SnGe13 (tin germanide) [P1], germanium-site antimony (SbGe) (site 12 of 13), 1 in 26 / PET-OMAD-S (machine-learned potential) / substitution energy: 0.58 eV
rhombohedral Bi2Se3 [R-3m], Hf substituting for Bi, 1 in 14 / DFT (LDA) (remark: doubtful: it includes the strain energy of another functional's geometry) / substitution energy: -1.86 eV
YRh5SnP2 (yttrium rhodium tin phosphide) [P4/mmm], tin-site silicon (SiSn), 1 in 4 / SevenNet-0 (machine-learned potential) / substitution energy: 0.03 eV
delta′-dititanium nitride, titanium-site bismuth (BiTi), 1 in 20 / r2SCAN-L (remark: doubtful: it includes the strain energy of another functional's geometry) / substitution energy: 5.15 eV
Cs2PdI2Br4 [I4/mmm], bromine-site selenium (SeBr), 1 in 16 / DFT-PBEsol (remark: doubtful) / substitution energy: 1.34 eV
Y2Pd3RhGe4 (yttrium palladium rhodium germanide) [C222], palladium-site indium (InPd) (4-fold site), 1 in 9 / PET-OMat-S (machine-learned potential) / substitution energy: 1.61 eV
Zr3NbCu2 intermetallic [P4/mmm], niobium-site tungsten (WNb), 1 in 4 / DFT-HSE06 (remark: doubtful: it includes the strain energy of another functional's geometry) / substitution energy: 0.08 eV
CdHg2SeTe2 [C2], In substituting for Cd, 1 in 4 / PET-MAD-S 1.6 (machine-learned potential) / substitution energy: 0.27 eV
dititanium carbide [I41/amd], titanium-site sodium (NaTi), 1 in 16 / DFT-r2SCAN / substitution energy: 3.94 eV
cubic indium arsenide [F-43m], indium-site mercury (HgIn), 1 in 16 / DFT-HSE06 (remark: doubtful) / substitution energy: 1.57 eV
M-type gadolinium tantalate, tantalum-site nickel (NiTa), 1 in 4 / DFT-PBEsol / substitution energy: 10.56 eV
HfPdCu [P4/nmm], Co substituting for Pd, 1 in 8 / DFT-HSE06 / substitution energy: 1.97 eV
Zr3Pd2Al intermetallic [P4/mmm], zirconium-site tantalum (TaZr) (next to 4 Al, 4 Pd and 4 Zr), 1 in 12 / r2SCAN+SOC (remark: doubtful: it includes the strain energy of another functional's geometry) / substitution energy: 0.82 eV
Sr2GeTe4 [Ama2], tellurium-site phosphorus (PTe) (site 3 of 3), 1 in 16 / DFT-r2SCAN / substitution energy: 2.04 eV
Cd3Zn5Te8 [P1], As substituting for Te (site 7 of 8), 1 in 16 / DFT-HSE06 (remark: doubtful: it includes the strain energy of another functional's geometry) / substitution energy: 1.71 eV
Pt3Al intermetallic [P4/mbm], platinum-site copper (CuPt) (site 2 of 3), 1 in 24 / DFT-HSE06 / substitution energy: 0.19 eV
Ru2PtNiAl4 [P4mm], Mn substituting for Ru (14-fold site), 1 in 8 / MACE-MPA-0 (machine-learned potential) / substitution energy: 0.74 eV
AgTlSn2Cl6 (silver thallium tin chloride) [P1], tin-site lead (PbSn) (3-fold site), 1 in 6 / DFT-HSE06 / substitution energy: -0.39 eV
MgSc2Zr intermetallic [P4/mmm], zirconium-site tungsten (WZr), 1 in 8 / DFT-PBEsol / substitution energy: 1.03 eV
RbVN2 (rubidium vanadium nitride) [Fd-3m], nitrogen-site phosphorus (P_N), 1 in 16 / DFT (LDA) (remark: doubtful: it includes the strain energy of another functional's geometry) / substitution energy: 2.14 eV
HfRhCuAl [F-43m], Sc substituting for Hf, 1 in 8 / MACE-MPA-0 (machine-learned potential) / substitution energy: -0.15 eV
Nb6RhAu intermetallic [Pm-3], gold-site palladium (PdAu), 1 in 4 / DFT-r2SCAN / substitution energy: -0.14 eV
Ca2MgAsSb [Cmc21], calcium-site scandium (ScCa) (9-fold site), 1 in 12 / DFT-PBEsol / substitution energy: 0.92 eV
Ga4Al2N5P [Cm], phosphorus-site sulfur (SP), 1 in 6 / optPBE-vdW (remark: doubtful: it includes the strain energy of another functional's geometry) / substitution energy: -0.65 eV